Simulation summary

| crystal | space group | method | volume [Å³/atom] |
|---|---|---|---|
| MgZnSiGeO6 | R3 | MACE-MPA-0 (machine-learned potential) | 9.7 |